Within ωB97X-D3(BJ), gaseous HfCl(OH) (name: chloro(hydroxo)hafnium) is found to have a net atomic charge of hafnium in the Hirshfeld scheme of 0.44 e, a net atomic charge of chlorine in the Hirshfeld scheme of -0.25 e and a net Hirshfeld charge of the hydroxide ligand of -0.19 e.
Within DFT (r2SCAN), a Ga atom (bonded to 4 O; to 5 O without the defect; 3.09 Å from the defect) at interstitial H (charge -1; as a hydroxyl; nearest metals Ga at 2.6 Å, Zn at 2.7 Å, Ga at 3.1 Å, Ga at 3.2 Å and Ga at 3.3 Å) in amorphous oxide of Ga and Zn in the atomic ratio 5:1 (remark: such values missed their lab check; a learned potential made the glass; metals trap two of the electrons, and in HSE06 such forms are almost never as stable as charge +1; includes a lasting rearrangement of the glass) is found to have a C_Q(⁷¹Ga) of 18.4 MHz and a η (EFG) of 0.60.
an antiparallel bilayer of PtSe2 midway between AbC AcB and AbC BaC stacking (at +4% biaxial strain, sites lettered from the bottom, anions in capitals) was studied in DFT-LDA (remark: not checked against measurements), where its total energy relative to the AbC AcB stacking equals 39.59 meV per unit cell and its interlayer separation measured between the facing planes of atoms equals 2.670 angstrom.
CH3F adsorbed on bare anatase TiO2(101) (coverage 0.86 per nm², intact) was studied in RPBE-D3//r²SCAN+rVV10 (remark: not checked against measurements), where its binding energy to the surface (negative if bound) equals -0.43 eV.
the gas-phase reaction MoH2Cp2 + cyclo[OSiH2OSiH2] → MoH(OSiH2OSiH3)Cp2 (second reactant: a molecular model of a siloxane ring of two Si; surface modeled: silica) was studied in ωB97M-V//ωB97X-D3(BJ) (remark: not checked against measurements), where its ΔH$_{rxn}$ at 298 K equals -24.3 kJ mol⁻¹, its ΔG$_r$ at 1 bar and 100 °C equals 29.1 kJ mol⁻¹, its ΔG$_r$ at 1 bar and 200 °C equals 44.6 kJ mol⁻¹, its ΔG$_r$ at 1 bar and 300 °C equals 60.1 kJ mol⁻¹ and its ΔG$_r$ at 1 bar and 400 °C equals 75.5 kJ mol⁻¹.
Within rev-vdW-DF2, atomic O coadsorbed with acetylacetonate on Ir(111) (acac preadsorbed at 1.9 per nm²) (1.61 nm² cell, acac: acetylacetonate) (remark: this method missed its lab check on clean surfaces) is found to have a formation energy referenced to gas-phase H$_2$O and H$_2$ of 0.43 eV.
Within r²SCAN on r²SCAN+rVV10 geometries, a surface Mo atom (bonded to H and 10 Mo; level with the adsorbate-free surface's top heavy atom; one of 2 alike) beside reacted Mo(C6H6)2 (split into C12H11Mo (on Mo) and H (on Mo)) on adsorbate-free Mo (110) facet (adsorbed at a surface density of 0.89 × 10¹⁴ per cm²) (remark: other products may be lower) is found to have a ground-state q$_{Bader}$(Mo) of 0.11 e and an atoms-in-molecules (AIM) charge on Mo with the core vacancy present and its charge counted of -0.33 e.
Within LAK on r²SCAN geometries, an In atom (neighbours O at 2.07, 2.08, 2.14, 2.17, 2.28 and 2.35 Å; nearest metal Zn at 2.90 Å; 3.81 Å from the defect) at interstitial H (charge 0; as H on metal; nearest metals Zn at 1.8 Å, In at 2.2 Å, In at 3.0 Å, Zn at 3.1 Å and Zn at 3.3 Å) in low-density a-InGaZnO$_4$ (ρ = 5.53 g/cm³) (remark: a learned potential made the glass; the structure isn't a minimum in HSE06; this form is never the stable one in HSE06) is found to have a N$_s$↑ − N$_s$↓ in the atom's PAW sphere of -0.002 electrons, a n$_p$↑ − n$_p$↓ within the atomic PAW sphere of -0.002 electrons and a spin-up minus spin-down d occupation in the atom's PAW sphere of 0.001 electrons.